According to transition-state theory on RPBE//r2SCAN+rVV10, the reaction O-H* + O-SbCl2* → (O)2SbCl* + HCl (later ligand exchange; following O-H* + SbCl3 → O-SbCl2* + HCl; the grafted Sb is bonded to one O of the surface) on amorphous SiO₂ with 4.1 OH/nm² (surface supercell of 1.45 nm²) (remark: r2SCAN+rVV10 missed its lab check on barriers; one patch of a glass that a learned potential made; this method's largest rise lies between other states) has a log10 of the rate constant in s⁻¹ at 100 °C of 1.1, a log10 of the rate constant in s⁻¹ at 200 °C of 3.4, a log10 of the rate constant in s⁻¹ at 300 °C of 4.9 and a log10 of the rate constant in s⁻¹ at 400 °C of 6.0.